{"formula": "silicon (100) (clean p(2×2) buckled-dimer starting surface, added fluorine coverage 13.5 nm⁻²)", "case": "one impact of a neutral 25 eV Ar atom, incident along the normal, aimed at a point 0.1 Å from the highest atom, which is F, on a line that passes 0.10 Å from F 1.0 Å above the top and 1.01 Å from Si 0.2 Å below the top, slab at 0 K, at the moment of the greatest force on the projectile", "xc": "PBEsol on r2SCAN geometries", "remark": "not checked against measurements; one trajectory, not a mean", "E_pot relative to the resting slab plus the isolated projectile [eV]": 9.06}